Simulation summary

r2SCAN molecular dynamics run on initially adsorbate-free Mo(100) slab with S added at an areal density of 7.6 nm⁻², recoil ejection of Mo from the surface, kick along the outward normal to the Mo atom, which has 9 Mo-Mo and 4 Mo-S bonds to the surface and lies 1.25 Å below the highest atom, 0.79 nm² cell at 0 K, one trajectory after a recoil of 8.432 eV finished: atomic-sphere-projected spin magnetic moment of the molybdenum at 135.08 fs into the trajectory = 4.33 μB, atomic-sphere-projected spin magnetic moment of the molybdenum at 177.55 fs into the trajectory = 4.46 μB, atomic-sphere-projected spin magnetic moment of the molybdenum at 237 fs into the trajectory = 4.56 μB
r2SCAN+rVV10 run on (01-12) surface of α (corundum, R-3c) Ga2O3, with water at a chemical potential of -1.5 eV from a free molecule's energy at 0 K, lowest termination found (remark: not checked against measurements) finished: H2O coverage = 3.8 H2O per nm²
rev-vdW-DF2 run on bare (001)-oriented monoclinic HfO₂ surface, ordered monolayer of the phosphonic acid C11H26NO3P (R-PO(OH)2 → RPO3H* + H*, R = 11-aminoundecyl, H* on a surface anion), 3.79 molecules per nm², 1 per cell finished: number of gauche defects in the tails = 0 per cell, average number of bonds formed with the substrate = 3 per molecule, mean molecule–substrate oxygen–hafnium bond distance = 2.29 Å
r2SCAN+rVV10 run on N adatom on bare InP(110) finished: adatom–P bond length (shortest) at the lowest-barrier diffusion transition state = 1.67 Å, adatom z coordinate at the saddle point of the easiest hop, with the clean surface's topmost atom at z = 0 = 0.39 Å, Bader charge at the saddle point of the lowest-barrier hop = -1.59 e, abs(μ_spin) on the adatom (Hirshfeld, easiest-hop saddle) = 0.24 μB
HSE06 on r2SCAN geometries run on amorphous 5:1:6 indium-gallium-zinc oxide, O atom (bonded to 2 In and 2 Zn; to 1 In and 3 Zn without the defect; 2.64 Å from the defect) at an O vacancy holding two H (charge +2; as one H on metal and a hydroxyl; the missing O was bonded to 1 In and 2 Zn; nearest metals Zn at 1.9 Å, Zn at 2.0 Å, In at 2.2 Å, Zn at 2.7 Å and Zn at 3.1 Å) (remark: such values missed their lab check; a learned potential made the glass) finished: ¹⁷O C_Q = 1.55 MHz
harmonic transition-state theory on rev-vdW-DF2 run on the reaction cyclo[CH(SiH3)CHCHCHCH]* → (Cp)* + SiH3* on Ni/Si-terminated NiSi(010) (axes b < a < c) (remark: this method missed its lab check on barriers; a pose with a barely broken bond is lower) finished: log10(k_rev/s⁻¹) at 300 °C, per site at unit coverages = 1.7
DFT-r2SCAN run on amorphous Ga-Zn-O with Ga:Zn = 1:1, O vacancy holding one H (charge 0; as H on metal; the missing O was bonded to 2 Ga and 1 Zn; nearest metals Ga at 1.8 Å, Ga at 1.8 Å, Ga at 3.5 Å, Zn at 3.6 Å and Zn at 3.6 Å) (remark: not checked against measurements; a learned potential made the glass; this form is never the stable one in HSE06) finished: rms EPR linewidth ΔB_rms (whole pattern, In, Ga and H hyperfine structure) = 170.2 mT, standard deviation of the full EPR spectrum due to In, Ga and H hyperfine splittings excluding the largest-contributing nucleus = 7.6 mT, fractional spin participation ratio in a supercell of approximately 160 atoms = 0.024
r2SCAN+rVV10 run on clean Si(001)-(2×1) surface, reaction SnH4(g) → SnH3* + H* (dissociative adsorption) at neighbouring atoms of two dimers in one row (bare Ge and bare Ge), 2.36 nm² cell (remark: this method missed its lab check on barriers; a barrierless path may exist; a state with two lone dangling bonds may have a lower, spin-polarized form) finished: activation barrier from the adsorbed state = 0.33 eV
RPBE//rev-vdW-DF2 run on reaction Co(tmeda)Cl2* → Co(CH3N(CH2)CH2CH2N(CH3)CH3)Cl2* + H* on Si-terminated CoSi2(111) precovered with 8.1 Cl per nm², 1.49 nm² cell, tmeda: tetramethylethylenediamine (remark: the barrier may be far too high, as the path may not begin at the reactant's lowest pose; the surface itself rearranges; the clean surface was searched harder than the layer; it binds differently on the clean surface) finished: transition-state energy relative to that on the clean surface, both referenced to the gas phase = 2.51 eV
r2SCAN ΔSCF on HSE06 geometries run on Ge(001)–GeO₂ interface, Ge atom (bonded to 1 F at 1.73 Å, 1 O at 1.74 Å and 2 Ge at 2.43 to 2.47 Å; bonded to the added F; 0.9 Å into the Ge from the interface) at a Ge dangling bond (backed by two Ge and one O) with added F (charge 0; 0.1 Å into the Ge from the interface) in a stack (remark: atoms' shifts narrowly missed their lab check; one small model of the interface) finished: Ge 2p BE shift (zero at the mean line inside defect-free Ge) = 0.92 eV
r2SCAN+rVV10 run on a bilayer of SnSSe (Se-Sn-S from the bottom) on GaSe in AbbA BaC stacking, sites lettered from the bottom, anions in capitals, strained to a common lattice (remark: not checked against measurements) finished: vertical separation between the closest atomic planes of neighboring layers = 3.259 Å, Δφ (electrostatic potential in vacuum, above minus below) = -358.7 mV, interlayer shear mode (SM) frequency for rigid layers = 14.1 cm^-1, interlayer breathing frequency ωLB in the rigid-layer model = 26.9 cm^-1, electron transfer between the layers (positive when the upper layer gains electrons) = 1.87 ×10¹² cm⁻²
r2SCAN on HSE06 geometries run on ordered Hf₀.₅Zr₀.₅O₂ [Pc], O vacancy neighboring a Ga dopant on a Hf site, polar orthorhombic phase, Hf and Zr in alternate (001) planes, charge -2, spin 1/2, on the O site with 2 Hf and 1 Zr at a mean 2.11 Å, about C1 symmetry, nucleus: O with 2 Zr at 2.10 to 2.15 Å and 1 Hf at 2.14 Å, 4.08 Å from the atom with the most spin (remark: in a test radical the isotropic part was over 25% off the all-electron value) finished: ¹⁷O isotropic hyperfine coupling constant = -14.9 MHz, anisotropic part b of the ¹⁷O hyperfine interaction (A∥ = a_iso + 2b) = -1.92 MHz
DFT-HSE06 run on diamond (carbon), native C interstitial neighboring As at a substitutional site, charge +2, spin 1/2, about Cs symmetry, nucleus: C with 3 C at 1.31 to 1.43 Å, part of the defect and with the most spin finished: smallest-magnitude principal component of the carbon-13 HFC tensor = 48.0 MHz, ¹³C hyperfine tensor eigenvalue with the second-largest absolute value = 50.0 MHz, principal ¹³C hyperfine coupling constant of largest magnitude = 256 MHz, core contribution to A_iso(¹³C) = -80.3 MHz
rev-vdW-DF2 run on Ru(0001), with a quarter layer of O in hcp hollows (2×2), band of the symmetric C-H stretch of CH3 bonded to Ru (one mode per cell) at the reacting site after the step Pt(MeCp)Me3 → Pt(MeCp)Me2* + Me*, 1.0 nm² cell (remark: the product may have lower forms) finished: ⟨d⟩ of the stretching bonds = 1.102 Å
optB88-vdW//rev-vdW-DF2 run on Ti(CH3CH(CH3)O)4 adsorbed on Si-terminated C54-TiSi2(111) precovered with 4.4 I per nm², 1.82 nm² cell (remark: a rough estimate, and no saddle; the path's top lies elsewhere) finished: energy required to push the molecule through the adsorbed layer, relative to the gas = 0.72 eV
DFT-r2SCAN run on Ga vacancy with added H near the interface of Al₂SiO₅ on GaN(0001), 3.5 Å into the GaN from interface 1, the Ga face, (0001), of GaN against Al2SiO5 (remark: one site in one model; shallow levels aren't counted; the defect moves or rebonds away from this site; includes a wider rearrangement of the stack; a more oxidized form may be more stable) finished: q(EF = E_VBM), GaN = 4 e, stable charge state at the CBM of GaN = -2 e
harmonic transition-state theory on RPBE//rev-vdW-DF2 run on the reaction Mo(PF3)5* → Mo(PF3)4* + PF3* on Mo/Si-terminated tetragonal MoSi2(110) (remark: only an estimate, as no saddle converged) finished: log10 of the forward rate coefficient in s⁻¹ at 200 °C = 7.7, log10 of the forward rate coefficient in s⁻¹ at 300 °C = 8.5, log10 of the forward rate coefficient in s⁻¹ at 400 °C = 9.1, log10(k_rev/s⁻¹) at 300 °C, per site at unit coverages = -9.2
LAK on r2SCAN geometries run on amorphous In-Ga-Zn oxide (In:Ga:Zn = 2:1:3), O atom (bonded to 4 In; 3.93 Å from the defect) at interstitial H (charge -1; as a hydroxyl; nearest metals Zn at 2.3 Å, In at 2.5 Å, Zn at 2.6 Å, In at 2.8 Å and In at 2.8 Å) (remark: such values missed their lab check; a learned potential made the glass; it may ionize in a larger cell; metals trap two of the electrons, and in HSE06 such forms are almost never as stable as charge +1; the sign means little, as η is near 1) finished: ¹⁷O C_Q = -1.75 MHz
G0W0@ωB97X-D3(BJ)//ωB97X-D3(BJ) run on gaseous Rh(hfac)(CO)2, name: dicarbonyl(hexafluoroacetylacetonato)rhodium (remark: not checked against measurements) finished: electron binding energy of occupied level 7, numbered downward from the highest with degenerate levels taken together = 12.7 eV, electron binding energy of occupied level 8, numbered downward from the highest with degenerate levels taken together = 14.4 eV, electron binding energy of occupied level 9, numbered downward from the highest with degenerate levels taken together = 14.9 eV, electron binding energy of occupied level 10, numbered downward from the highest with degenerate levels taken together = 15.0 eV, electron binding energy of occupied level 11, numbered downward from the highest with degenerate levels taken together = 15.5 eV, electron binding energy of occupied level 12, numbered downward from the highest with degenerate levels taken together = 15.6 eV
r2SCAN+rVV10//rev-vdW-DF2 run on Si₃H₈* → SiH₃SiHSiH₃* + H* on Ni-precovered, Si-terminated NiSi₂(111) (15.6 Ni/nm²), 1.15 nm² cell (remark: not checked against measurements; an adsorbate has partly split; it may split as it lands; the surface itself rearranges; an adsorbed state may be short-lived) finished: reaction energy for separately adsorbed reactants and products = 0.14 eV
DFT-r2SCAN run on amorphous In-Ga-O with In:Ga = 2:1, O atom (bonded to 2 In and 1 Ga; to 3 In and 1 Ga without the defect; 3.46 Å from the defect) at an O vacancy holding one H (charge -1; as H on metal; the missing O was bonded to 2 In and 1 Ga; nearest metals Ga at 1.5 Å, In at 2.0 Å, In at 2.6 Å, In at 3.2 Å and Ga at 3.2 Å) (remark: such values missed their lab check; a learned potential made the glass; it may ionize in a larger cell; metals trap two of the electrons, and in HSE06 such forms are almost never as stable as charge +1) finished: ¹⁷O C_Q = 3.63 MHz, EFG asymmetry parameter η = 0.45
r2SCAN+rVV10 run on α-cristobalite SiO2(101) with 4.9 single silanols per nm², band of the antisymmetric C-H stretch of CH2 bonded to C and Mo (one mode per cell) at the reacting site after the step O-MoCl4* + BEt3 → O-MoEtCl3* + BEt2Cl (earlier: MoCl5 binds at O-H and loses Cl as HCl), 1.6 nm² cell (remark: such values missed their lab check in r2SCAN+rVV10; the product may have lower forms) finished: harmonic normal-mode frequency = 3158 cm^-1, anharmonic wavenumber estimated from a Morse potential = 3030 cm^-1, ν̃_harm with H replaced by ²H = 2346 cm^-1
DFT-PBEsol run on fully OH-passivated Si(111) (one group on each first-layer atom), band of the Si-O stretch of OH bonded to Si (4 modes per cell) at the reacting site after the step O-H* + MoO2Cl2 → O-MoO2Cl* + HCl, 1.2 nm² cell (remark: not checked against measurements; an idealized termination; the product may have lower forms) finished: per-cell infrared absorption intensity for light polarized normal to the surface = 43 km/mol
a mean-field microkinetic model on r2SCAN+rVV10//rev-vdW-DF2 (worse than guessing on published processes) run on thermal Ni ALD on Ni(111) using Ni(Me-amd)2 followed by O₃, doses: 10 Pa for 2 s then 100 Pa for 10 s, with 5 s purges, Me-amd: N,N'-dimethylacetamidinate (remark: this model missed its lab check; the growth of metal is probably false, as such processes give oxides; the model has no sink for the precursor's carbon, so any that stays limits growth; saturation is unsure, as dense layers rebuild the surface; self-limited growth) finished: net Ni loading per cycle at T = 300 °C = 2.7 atoms/nm², net Ni loading per cycle at T = 400 °C = 4.1 atoms/nm²